First-principles data

Au on the Zn site in wurtzite zinc monoxide (P6_3mc, No. 186) (charge +1, atom: Zn with 3 O at 1.90 Å, 5.4 Å from the defect) was studied in DFT (r2SCAN), where its Bader charge of Zn (ground state) equals 1.23 e and its change in the Bader charge of Zn (from the perfect crystal) equals -0.04 e. A surface Zn atom (bonded to 4 O; 2.6 Å below the adsorbate-free surface's top heavy atom) beside the adsorbed product of the step O-ZrCl3* + H2O → O-ZrCl2(OH)* + HCl (earlier: ZrCl4 binds at O-H and loses Cl as HCl) on amorphous InGaZnO4 with a surface OH density of 6.9 nm⁻² (areal coverage of 0.86 per square nanometer) was studied in r2SCAN on r2SCAN+rVV10 geometries (remark: one small patch, and a learned potential made the glass; the surface is metastable, as it has a lower form; the product may have lower forms), where its Bader charge of Zn (ground state) equals 1.29 e and its Bader charge of Zn (with the core hole, counting its charge) equals 1.89 e.